PBEsol+D3(BJ) gives Pb<sub>Al</sub> in Cd<sub>4</sub>Al<sub>6</sub>O<sub>12</sub>Te (I-43m, No. 217) (1 in every 12 substituted) (remark: doubtful: the moment doesn't fit the electron count, so bands are partly filled on this k-mesh) a total spin moment per cell of 0.749 μB and a largest local magnetic moment (spin contribution) of 0.122 μB. AM05 predicts that Si<sub>i</sub><sup>0</sup> in ordered Sn<sub>0.5</sub>Ge<sub>0.5</sub>Si<sub>2</sub>N<sub>4</sub> (I-4, No. 82) (cell size N<sub>atoms</sub> = 56) has a calculated widest DOS gap near the Fermi level E<sub>F</sub> of 1.001 eV and a calculated ε(lowest unoccupied) − ε(highest occupied) of 1.001 eV. r2SCAN predicts that O<sub>i</sub><sup>0</sup> in Ca<sub>6</sub>GeO<sub>8</sub> (Fm-3m, No. 225) (30-atom supercell, elemental reference states) has a defect formation energy of 0.46 eV. HSE12 gives V<sub>Si</sub><sup>0</sup> in a sheet of SiTe<sub>2</sub> (cell size N<sub>atoms</sub> = 24) an EA of 3.45 eV. r²SCAN+SOC predicts that Cu<sub>Ni</sub> in intermetallic Ta<sub>2</sub>NiAl<sub>3</sub> (R-3m, No. 166) (1 in every 4 substituted) has an average DOS within approximately ±0.4 eV of the Fermi level of 0.457 states/eV per atom. r2SCAN gives Pb<sub>Al</sub> (site 2 of 2) in InAl<sub>2</sub>B<sub>2</sub>As<sub>5</sub> (Cm, No. 8) (1 in every 6 substituted) a substitutional energy of 2.70 eV. GFN1-xTB (tight binding) predicts that CGeSi3 (Imm2) has an average DOS within approximately ±0.4 eV of the Fermi level of 0.081 states/eV per atom. optB86b-vdW predicts that Bi<sub>i</sub><sup>0</sup> in PbBi<sub>2</sub>S<sub>4</sub> (lead bismuth sulfide) (R-3m, No. 166) (28-atom supercell, elemental reference states) (remark: doubtful: it includes the strain energy of another functional's geometry) has a defect formation energy of 2.33 eV. MGGAC gives intermetallic CrRh<sub>2</sub>Sn (P4/mmm, No. 123) an average DOS within approximately ±0.4 eV of the Fermi level of 0.542 states/eV per atom, a spin polarisation in the vicinity of the Fermi level of 57.38 % and a largest local magnetic moment (spin contribution) of 3.568 μB. PBEsol gives the intermetallic YIrSn(001) surface (Pnma, No. 62) (8.0 Å slab) a surface energy γ of 1.49 J/m². LDA gives intermetallic TaCo<sub>3</sub> (I4/mmm, No. 139) an average DOS within approximately ±0.4 eV of the Fermi level of 1.315 states/eV per atom. HSE06 predicts that the (10-10) surface of ZrRh<sub>3</sub>Ge<sub>2</sub> (zirconium rhodium germanide) (P6<sub>3</sub>/mmc, No. 194) (3.7 Å slab) has a calculated bandgap energy of 0.00 eV. r2SCAN predicts that V<sub>In</sub><sup>0</sup> in Ni<sub>9</sub>In<sub>2</sub>Sb (nickel indium antimonide) (P4/mmm, No. 123) (cell size N<sub>atoms</sub> = 48) has an average DOS within approximately ±0.4 eV of the Fermi level of 0.753 states/eV per atom, a spin polarisation in the vicinity of the Fermi level of -37.52 %, a total spin moment per cell of 8.15 μB and a largest local magnetic moment (spin contribution) of 0.560 μB. HSE06 predicts that Zn<sub>Hg</sub> in Cu<sub>2</sub>HgGeS<sub>2</sub>Se<sub>2</sub> (Fmm2, No. 42) (1 in every 4 substituted) has a substitutional energy of -1.11 eV. HISS gives BeZnCd<sub>2</sub>SeTe<sub>3</sub> (Cm, No. 8) a calculated bandgap energy of 2.07 eV. r²SCAN+SOC predicts that intermetallic MnIr<sub>3</sub> (P-6m2, No. 187) has an average DOS within approximately ±0.2 eV of the Fermi level of 0.875 states/eV per atom. r²SCAN+rVV10 gives In<sub>Mg</sub> (site 2 of 2) in Mg<sub>2</sub>ZnSn<sub>5</sub>O<sub>8</sub> (magnesium zinc tin oxide) (Pmm2, No. 25) (1 in every 4 substituted) a lattice parameter along the a axis of 5.393 angstrom, a b-axis lattice constant of 5.394 angstrom, a c-axis lattice parameter of 9.166 angstrom, an average bond length at the dopant site (4 nearest neighbors) of 2.302 angstrom and a relative change in mean atomic volume of 1.411 %. PBEsol gives intermetallic Fe<sub>4</sub>Pt<sub>2</sub>Pd<sub>3</sub> (C2/m, No. 12) a ΔH<sub>f</sub> of -0.10 eV/atom. r2SCAN gives Y8C2BiSb3 (Amm2) an average DOS within approximately ±0.4 eV of the Fermi level of 0.684 states/eV per atom and an energy relative to the composition-weighted average of Y<sub>4</sub>CSb<sub>2</sub> and Y<sub>4</sub>CBi<sub>2</sub> in their I4/mmm forms of 1.050 meV/atom. r²SCAN+rVV10 predicts that the (100) surface of Y3Ni2Si2 (Immm) (6.0 Å film) has a workfunction of 3.54 eV. r2SCAN predicts that V<sub>Pt</sub><sup>0</sup> (site 3 of 5) in intermetallic Pt<sub>12</sub>Pd<sub>3</sub>Ga (P4/mmm, No. 123) (cell size N<sub>atoms</sub> = 32) has an avg. 1NN radial relaxation around the defect (+ outward, − inward) of -0.032 angstrom and a maximum change in position of a host atom of 0.056 angstrom. TPSS gives W<sub>Sc</sub> (6-fold site) in intermetallic Sc<sub>2</sub>Ir (Fd-3m, No. 227) (1 in every 16 substituted) an average DOS within approximately ±0.4 eV of the Fermi level of 0.809 states/eV per atom. LDA gives P substituting for Si (site 7 of 7) in Sn3Ge2Si7 (P3m1) (1 in 21) (remark: doubtful: it includes the strain energy of another functional's geometry) a substitutional energy of -0.01 eV. HISS+SOC predicts that the (11-20) surface of Cs4ZnAs2 (R-3m) (9.2 Å film) has a calculated bandgap energy of 0.90 eV.